{"formula": "AgTi", "sg": "P4/mmm", "xc": "LDA", "ΘD (elastic) [K]": 309.4}
{"formula": "SnHfO4", "sg": "Cmmm", "xc": "PBEsol", "ΘD (elastic) [K]": 497.8}